HSE06 ΔSCF on r2SCAN geometries run on melt-quenched amorphous InGaZnO₄ (quench rate 270 K/ps), Zn atom (neighbours O at 1.93, 1.95, 1.99 and 2.12 Å; nearest metal Ga at 3.22 Å), quenched, defect-free, sample ID 7 (remark: not checked against measurements; a learned potential made the glass) finished: Zn 2p chemical shift in binding energy, referenced to the average of all Zn sites in the defect-free film = -0.32 eV